Computed values

According to r2SCAN+rVV10, glassy (Ta2O5)0.71(Bi2O3)0.29 (remark: a learned potential made the glass) has a Born effective charge averaged over Bi atoms of 4.44 e, a Born effective charge averaged over O atoms of -2.57 e and a Born effective charge averaged over Ta atoms of 6.17 e.
According to r2SCAN+rVV10, glassy (SiO2)0.667(Al2O3)0.19(ZrO2)0.143 (remark: a learned potential made the glass) has a mass density ρ_m of 2.78 g/cc.
According to r2SCAN+rVV10, glassy Ge18P7Te75 (remark: a learned potential made the glass; its conductivities tend to be high) has an amorphous limit of thermal conductivity (Cahill–Pohl) at 300 K of 0.24 W/m·K, a high-temperature k_min from the Cahill model of 0.24 W/m·K, a longitudinal sound velocity of 2.22 km s⁻¹ and a transverse speed of sound of 1.20 km s⁻¹.
According to r2SCAN+rVV10, glassy (SiO2)0.647(Al2O3)0.198(CaO)0.156 (remark: a learned potential made the glass; the cells have voids) has a phonon heat capacity C_v(100 K) in the harmonic approximation of 0.271 J/(g K), a phonon heat capacity C_v(150 K) in the harmonic approximation of 0.426 J/(g K), a phonon heat capacity C_v(200 K) in the harmonic approximation of 0.554 J/(g K), a phonon heat capacity C_v(250 K) in the harmonic approximation of 0.660 J/(g K), a phonon heat capacity C_v(300 K) in the harmonic approximation of 0.748 J/(g K) and a phonon heat capacity C_v(400 K) in the harmonic approximation of 0.877 J/(g K).
According to r2SCAN+rVV10, glassy As27Te73 (remark: a learned potential made the glass) has a dens. of 5.462 g/cc, a Young modulus of 17.881 GPa, an average CN of 2.380, an average bond length d_avg of 2.715 Å and a per-atom formation energy of 0.120 eV atom⁻¹.
According to r²SCAN, amorphous Ge25Si13Te52Se10 (remark: a learned potential made the glass) has a static relative permittivity of 15.812.
At the r2SCAN+rVV10 level, glassy (HfO2)0.565(ZrO2)0.305(Al2O3)0.073(Nb2O5)0.056 (remark: a learned potential made the glass; this method failed its lab check; its conductivities tend to be low) shows a κ_AF(100 K) of 0.402 W/m·K, a κ_AF(150 K) of 0.572 W/m·K, a κ_AF(200 K) of 0.702 W/m·K, a κ_AF(250 K) of 0.797 W/m·K, a κ_AF(400 K) of 0.954 W/m·K and a κ_AF(500 K) of 1.00 W/m·K.
At the r2SCAN with HSE06's shift level, amorphous La71Si29 oxide (remark: a learned potential made the glass) shows a computed band gap energy by the Tauc method of 5.475 eV and a refractive index (633 nm) of 1.934.
According to r2SCAN+rVV10, glassy (ZrO2)0.55(TiO2)0.25(HfO2)0.2 (remark: a learned potential made the glass) has a phonon heat capacity C_v(100 K) in the harmonic approximation of 0.164 J/(g K), a phonon heat capacity C_v(150 K) in the harmonic approximation of 0.260 J/(g K), a phonon heat capacity C_v(200 K) in the harmonic approximation of 0.335 J/(g K), a phonon heat capacity C_v(250 K) in the harmonic approximation of 0.391 J/(g K), a phonon heat capacity C_v(300 K) in the harmonic approximation of 0.432 J/(g K) and a phonon heat capacity C_v(400 K) in the harmonic approximation of 0.484 J/(g K).
At the r2SCAN+rVV10 level, glassy 80.5In2O3-16.5SnO2-3.1ZnO (mol%) (remark: a learned potential made the glass) shows a mass density ρ_m of 6.89 g/cc.
According to r2SCAN+rVV10, glassy Ge40Se60 (at.%) (remark: a learned potential made the glass; this method failed its lab check; its conductivities tend to be low) has a κ_AF(100 K) of 0.157 W/m·K, a κ_AF(150 K) of 0.169 W/m·K, a κ_AF(200 K) of 0.174 W/m·K, a κ_AF(250 K) of 0.177 W/m·K, a κ_AF(400 K) of 0.180 W/m·K and a κ_AF(500 K) of 0.180 W/m·K.
According to r2SCAN+rVV10, amorphous Si51P26Li23 oxide (remark: a learned potential made the glass) has a dens. of 2.310 g/cc, a Young modulus of 52.964 GPa, a mean cationic coordination number ⟨CN⟩ of 3.914, an average bond length d_avg of 1.672 Å and a per-atom formation energy of -2.701 eV atom⁻¹.
According to r²SCAN, glassy (SnO2)0.626(ZnO)0.275(In2O3)0.099 (remark: a learned potential made the glass) has a static relative permittivity of 14.574.
At the r2SCAN+rVV10 level, glassy (ZnO)0.768(In2O3)0.079(Ga2O3)0.051(SnO2)0.102 (remark: a learned potential made the glass) shows a dens. of 5.886 g/cc, a Young modulus of 100.131 GPa, a mean cationic coordination number ⟨CN⟩ of 4.500, an average bond length d_avg of 2.015 Å and a per-atom formation energy of -1.655 eV atom⁻¹.
According to r2SCAN+rVV10, glassy (Ta2O5)0.848(Al2O3)0.057(ZrO2)0.095 (remark: a learned potential made the glass) has a mass density ρ_m of 7.41 g/cc.
At the r2SCAN+rVV10 level, glassy As22Sb38Te40 (remark: a learned potential made the glass) shows a phonon heat capacity C_v(100 K) in the harmonic approximation of 0.177 J/(g K), a phonon heat capacity C_v(150 K) in the harmonic approximation of 0.198 J/(g K), a phonon heat capacity C_v(200 K) in the harmonic approximation of 0.207 J/(g K), a phonon heat capacity C_v(250 K) in the harmonic approximation of 0.211 J/(g K), a phonon heat capacity C_v(300 K) in the harmonic approximation of 0.213 J/(g K) and a phonon heat capacity C_v(400 K) in the harmonic approximation of 0.216 J/(g K).